Task: estimate the r²SCAN result for Mg3Sb2P4 (space group P-43m).
Answer: lattice constant a 6.126 Å, density 3.180 g/cm³, mean distance to the nearest neighbour 2.637 Å and mean distance from P to its 5 nearest neighbours 2.647 Å